First-principles data

rhombohedral ScInN2 (space group R-3m), uniaxial strain ∥ [0001]: -2.25%, transverse dimensions constant / r2SCAN / mean electronic dielectric constant ε∞: 7.993
BiSbS3, sheet / HSE06@PBE / calculated direct gap Eg,dir: 1.445 eV
orthorhombic TaVN2 (space group Imm2) / PBEsol / formation enthalpy: -1.4 eV atom⁻¹
monoclinic GeC3Si6 (space group Cm), (001) plane strained biaxially by +2%, remaining dimensions unchanged / PBEsol / density of states within about 0.2 eV of the Fermi energy: 0.111 states/eV per atom / mean in-plane stress σ∥ (positive = tensile): 5.437 GPa